{"compound": "gas-phase ion-pair formation e⁻ + Hf(OEt)4 → Hf(OEt)3⁺ + OEt⁻ + e⁻", "method": "B2GP-PLYP-D3(BJ)//ωB97X-D3(BJ)", "remark": "not checked against measurements", "minimum energy thermochemically required for the reaction at 0 K [eV]": 9.31}
{"compound": "gas-phase dissociative ionization e⁻ + Co(iPr-amd) → Co⁺ + iPr-amd + 2 e⁻", "system": "iPr-amd: N,N'-diisopropylacetamidinato", "method": "B2GP-PLYP-D3(BJ)//ωB97X-D3(BJ)", "remark": "not checked against measurements; spin-contaminated; an electronic state is unsure", "minimum energy thermochemically required for the reaction at 0 K [eV]": 10.08}
{"compound": "dissociative electron capture by gaseous CFClBrI to give CFClBr + I⁻", "method": "CCSD(T)//ωB97X-D3(BJ)", "remark": "not checked against measurements", "minimum energy thermochemically required for the reaction at 0 K [eV]": -1.09}
{"compound": "reaction OsOCl(g) + e⁻ → OsCl⁺(g) + O⁻(g) + e⁻", "method": "PBE0-D3(BJ)//ωB97X-D3(BJ)", "remark": "not checked against measurements", "minimum energy thermochemically required for the reaction at 0 K [eV]": 13.03}
{"compound": "gas-phase electron-impact dissociative ionization Si(SiH3)Cl + e⁻ → SiH3⁺ + SiCl + 2e⁻", "method": "r2SCAN-D4//ωB97X-D3(BJ)", "remark": "not checked against measurements", "minimum energy thermochemically required for the reaction at 0 K [eV]": 10.59}
{"compound": "gas-phase dissociative electron attachment e⁻ + IrCp(CO)(NCMe) → IrCp(NCMe)⁻ + CO", "system": "NCMe: acetonitrile", "method": "B2GP-PLYP-D3(BJ)//ωB97X-D3(BJ)", "remark": "not checked against measurements; spin-contaminated", "minimum energy thermochemically required for the reaction at 0 K [eV]": 2.34}
{"compound": "gas-phase electron-impact dissociative ionization MoSCl4 + e⁻ → Cl⁺ + MoSCl3 + 2e⁻", "method": "r2SCAN-D4//ωB97X-D3(BJ)", "remark": "not checked against measurements", "minimum energy thermochemically required for the reaction at 0 K [eV]": 15.44}
{"compound": "gas-phase dissociative electron attachment e⁻ + GaHEt2 → GaHEt⁻ + C2H5", "method": "B2GP-PLYP-D3(BJ)//ωB97X-D3(BJ)", "remark": "not checked against measurements", "minimum energy thermochemically required for the reaction at 0 K [eV]": 1.95}
{"compound": "gas-phase ion-pair formation e⁻ + SiMe2(SiH3) → SiMe2⁺ + SiH3⁻ + e⁻", "method": "r2SCAN-D4//ωB97X-D3(BJ)", "remark": "not checked against measurements", "minimum energy thermochemically required for the reaction at 0 K [eV]": 8.67}
{"compound": "gas-phase electron-impact dissociative ionization CoOBr + e⁻ → O⁺ + CoBr + 2e⁻", "method": "B2GP-PLYP-D3(BJ)//ωB97X-D3(BJ)", "remark": "not checked against measurements; spin-contaminated; an electronic state is unsure", "minimum energy thermochemically required for the reaction at 0 K [eV]": 18.49}
{"compound": "the gas-phase ion-pair formation e⁻ + SiF4(thf) → SiF3(thf)⁺ + F⁻ + e⁻", "system": "thf: tetrahydrofuran", "method": "r2SCAN-D4//ωB97X-D3(BJ)", "remark": "not checked against measurements", "minimum energy thermochemically required for the reaction at 0 K [eV]": 8.51}
{"compound": "gas-phase ion-pair formation e⁻ + i-C3F7I → CF3CFICF2⁺ + F⁻ + e⁻", "system": "parent molecule: heptafluoro-2-iodopropane", "method": "B2GP-PLYP-D3(BJ)//ωB97X-D3(BJ)", "remark": "not checked against measurements", "minimum energy thermochemically required for the reaction at 0 K [eV]": 10.06}
{"compound": "the gas-phase ion-pair formation e⁻ + WF3Cl3 → WF3Cl2⁺ + Cl⁻ + e⁻", "method": "r2SCAN-D4//ωB97X-D3(BJ)", "remark": "not checked against measurements", "minimum energy thermochemically required for the reaction at 0 K [eV]": 7.90}
{"compound": "the gas-phase dissociative electron attachment e⁻ + CoHCl → CoCl + H⁻", "method": "PBE0-D3(BJ)//ωB97X-D3(BJ)", "remark": "not checked against measurements", "minimum energy thermochemically required for the reaction at 0 K [eV]": 2.07}
{"compound": "gas-phase electron-impact dissociative ionization BHBr2 + e⁻ → H⁺ + BBr2 + 2e⁻", "method": "PBE0-D3(BJ)//ωB97X-D3(BJ)", "remark": "not checked against measurements", "minimum energy thermochemically required for the reaction at 0 K [eV]": 17.86}
{"compound": "gas-phase ion-pair formation e⁻ + MoCpCl(CO)3 → MoCl(CO)3⁻ + Cp⁺ + e⁻", "method": "ωB97M-V//ωB97X-D3(BJ)", "remark": "not checked against measurements; far from the other functionals", "minimum energy thermochemically required for the reaction at 0 K [eV]": 8.55}
{"compound": "the gas-phase dissociative ionization e⁻ + BH2Et → BH2⁺ + C2H5 + 2 e⁻", "method": "PBE0-D3(BJ)//ωB97X-D3(BJ)", "remark": "not checked against measurements", "minimum energy thermochemically required for the reaction at 0 K [eV]": 12.66}
{"compound": "polar dissociation of an isolated C2H3Cl molecule by electron impact to isomerized CHClCH⁺ and H⁻", "system": "parent molecule: chloroethylene", "method": "CCSD(T)//ωB97X-D3(BJ)", "remark": "not checked against measurements", "minimum energy thermochemically required for the reaction at 0 K [eV]": 12.08}
{"compound": "gas-phase electron–IrH2Cl2 collision process yielding the IrHCl2⁺ fragment ion, a neutral H atom and 2 free electrons", "method": "r2SCAN-D4//ωB97X-D3(BJ)", "remark": "not checked against measurements", "minimum energy thermochemically required for the reaction at 0 K [eV]": 12.19}
{"compound": "gas-phase electron-impact dissociative ionization NHCl + e⁻ → H⁺ + NCl + 2e⁻", "method": "r2SCAN-D4//ωB97X-D3(BJ)", "remark": "not checked against measurements", "minimum energy thermochemically required for the reaction at 0 K [eV]": 16.79}
{"compound": "gas-phase dissociative ionization e⁻ + SnCl2(OMe2) → SnCl(OMe2)⁺ + Cl + 2 e⁻", "method": "PBE0-D3(BJ)//ωB97X-D3(BJ)", "remark": "not checked against measurements", "minimum energy thermochemically required for the reaction at 0 K [eV]": 10.15}
{"compound": "gas-phase dissociative electron attachment e⁻ + MoCl3(OtBu) → MoCl2(OtBu) + Cl⁻", "method": "r2SCAN-D4//ωB97X-D3(BJ)", "remark": "not checked against measurements", "minimum energy thermochemically required for the reaction at 0 K [eV]": 0.07}
{"compound": "gas-phase dissociative electron attachment e⁻ + AlF3(PMe3) → AlF2(PMe3) + F⁻", "method": "B2GP-PLYP-D3(BJ)//ωB97X-D3(BJ)", "remark": "not checked against measurements", "minimum energy thermochemically required for the reaction at 0 K [eV]": 3.73}
{"compound": "the gas-phase dissociative electron attachment e⁻ + GeH2(AsH3) → GeH(AsH3)⁻ (rearranged) + H", "method": "B2GP-PLYP-D3(BJ)//ωB97X-D3(BJ)", "remark": "not checked against measurements", "minimum energy thermochemically required for the reaction at 0 K [eV]": 0.27}
{"compound": "gas-phase electron-impact dissociative ionization ReOCl3 + e⁻ → Cl⁺ + ReOCl2 + 2e⁻", "method": "B2GP-PLYP-D3(BJ)//ωB97X-D3(BJ)", "remark": "not checked against measurements", "minimum energy thermochemically required for the reaction at 0 K [eV]": 16.00}
{"compound": "the gas-phase ion-pair formation e⁻ + TiF3(NH3) → TiF2(NH3)⁺ + F⁻ + e⁻", "method": "ωB97M-V//ωB97X-D3(BJ)", "remark": "not checked against measurements", "minimum energy thermochemically required for the reaction at 0 K [eV]": 9.21}
{"compound": "gas-phase dissociative electron attachment e⁻ + SiMe3(tBu) → SiMe2(tBu) + CH3⁻", "method": "r2SCAN-D4//ωB97X-D3(BJ)", "remark": "not checked against measurements", "minimum energy thermochemically required for the reaction at 0 K [eV]": 3.74}
{"compound": "the gas-phase dissociative electron attachment e⁻ + HfF4(py) → HfF3(py) + F⁻", "system": "py: pyridine", "method": "PBE0-D3(BJ)//ωB97X-D3(BJ)", "remark": "not checked against measurements", "minimum energy thermochemically required for the reaction at 0 K [eV]": 3.12}
{"compound": "the gas-phase dissociative ionization e⁻ + CoCl2(C2H4) → CoCl(C2H4) + Cl⁺ + 2 e⁻", "method": "PBE0-D3(BJ)//ωB97X-D3(BJ)", "remark": "not checked against measurements", "minimum energy thermochemically required for the reaction at 0 K [eV]": 15.96}
{"compound": "gas-phase electron-impact dissociative ionization TiCl3(NC4H8) + e⁻ → Cl⁺ + TiCl2(NC4H8) + 2e⁻", "system": "ligand: pyrrolidino", "method": "PBE0-D3(BJ)//ωB97X-D3(BJ)", "remark": "not checked against measurements", "minimum energy thermochemically required for the reaction at 0 K [eV]": 17.09}
{"compound": "gas-phase dissociative electron attachment e⁻ + GeHMe2Cl → GeMe2Cl⁻ + H", "method": "CCSD(T)//ωB97X-D3(BJ)", "remark": "not checked against measurements", "minimum energy thermochemically required for the reaction at 0 K [eV]": 1.53}
{"compound": "the gas-phase dissociative electron attachment e⁻ + HfCp(NH2) → Hf(NH2) + Cp⁻", "method": "ωB97M-V//ωB97X-D3(BJ)", "remark": "not checked against measurements; spin-contaminated", "minimum energy thermochemically required for the reaction at 0 K [eV]": 2.54}